First-principles data

With SCAN+rVV10, we obtain for Sn7Sb (I-42m) a formation energy of 0.05 eV/atom.

Calculations on CrAu$_{5}$ (#65) with r²SCAN-L yield a density of states within about 0.4 eV of the Fermi level of 0.349 states/eV per atom and a largest spin moment on one atom of 3.807 μB.